| Compound | Case | Theory | Remark | Average bond length d of OH with 2 cation neighbors on the higher-vacuum-level side [angstrom] | Mean QTAIM charge of OH bonded to 2 cations at the surface with the higher vacuum energy level [e] |
|---|---|---|---|---|---|
| a free-standing (010) film of 6 cation layers cut from monoclinic (P21/c) Hf0.5Zr0.5O2 | Hf and Zr in alternate planes, with 1 NH3 taken up on each face per 27 Å² cell | r2SCAN+rVV10 | not checked against measurements; sensitive to the arrangement of H | 2.17 | -0.70 |